{"compound": "CaCu2In", "space_group": "Pmma", "system": "neutral O at an interstitial site, 32-atom cell", "method": "r2SCAN+D4", "electronic density of states near the Fermi level (within about 0.4 eV) [states/eV per atom]": 0.360}